crystal, symmetry, case, functional, remark, result
"initially bare Ag(111), after adsorbing 6.9 F per nm²", -, 0.86 nm² cell, RPBE//r2SCAN+rVV10, r2SCAN+rVV10 missed its lab check on level shifts, work function 6.69 eV; change in work function from the unmodified surface 2.43 eV
initially clean Au(100) after adsorption of 17.8 S atoms per nm², -, surface unit cell of 1.34 nm², rev-vdW-DF2//r2SCAN+rVV10, "a rebuilt layer, which a real surface needn't reach; r2SCAN+rVV10 missed its lab check on level shifts", work function 5.99 eV; change in work function from the unmodified surface 0.68 eV
rearranged bare C54-TiSi2(001) carrying 23.0 adsorbed F per nm², -, surface unit cell of 1.57 nm², RPBE//r2SCAN+rVV10, "a rebuilt layer, which a real surface needn't reach; r2SCAN+rVV10's magnetism here may be an artefact", work function 5.47 eV; change in work function from the unmodified surface 1.17 eV
initially clean Al(100) after adsorption of 12.6 I atoms per nm², -, surface unit cell of 1.27 nm², r2SCAN+rVV10, "a lower structure may exist; a rebuilt layer, which a real surface needn't reach; this method missed its lab check on level shifts", work function 5.34 eV; change in work function from the unmodified surface 0.92 eV
initially clean Rh(100) after adsorption of 10.5 N atoms per nm², -, surface unit cell of 1.15 nm², r2SCAN+rVV10, "a rebuilt layer, which a real surface needn't reach; its electronic state is in doubt; r2SCAN+rVV10's magnetism here may be an artefact; this method missed its lab check on level shifts", work function 5.58 eV; change in work function from the unmodified surface 0.38 eV
Cp-covered Ni2Al3(10-11) surface terminated by Al, -, 1.93 nm² surface supercell, rev-vdW-DF2, -, work function (0.5 per nm²) 3.84 eV; mean Bader charge per adsorbate (0.5 per nm²) -1.92 e; work function (1.0 per nm²) 3.82 eV; mean Bader charge per adsorbate (1.0 per nm²) -1.93 e; work function (1.6 per nm²) 3.86 eV; mean Bader charge per adsorbate (1.6 per nm²) -1.89 e
N/Ir(100) adlayer system with atomic N, -, 1.19 nm² surface supercell, rev-vdW-DF2, -, work function (0.8 per nm²) 5.82 eV; mean Bader charge per adsorbate (0.8 per nm²) -0.81 e; work function (5.0 per nm²) 5.79 eV; mean Bader charge per adsorbate (5.0 per nm²) -0.76 e; work function (6.7 per nm²) 5.80 eV; mean Bader charge per adsorbate (6.7 per nm²) -0.76 e
hexagonal osmium, "P63/mmc, No. 194", "free-standing 1.08 nm thick (0001) film, 5 atomic layers thick, top surface covered by an ordered nitrogen overlayer at 7.7 atoms nm⁻²", RPBE on rescaled r2SCAN geometries, this method missed its lab check on elements' work functions, work function (mean of the top and bottom faces) 5.46 eV